Simulation summary

## Cu2 Ga3 Sc3 in #63
r²SCAN+SOC results
near-Fermi-level density of states (DOS, window half-width ≈ 0.4 eV): 0.561 states/eV per atom

## Ba1 C1 F1 in #12
PET-MAD-S 1.6 (machine-learned potential) results
bulk modulus K: 48 GPa